β-potassium carbonate; GW (G0W0@r2SCAN); theoretical E_g 7.46 eV
Th2O(PO4)2 (Cmce); r²SCAN; G-modulus 36.3 GPa; E-modulus 99.8 GPa; Poisson's ratio 0.37; crystal density 5.15 g cm⁻³; K 131 GPa; elastic anisotropy (universal index) 1.7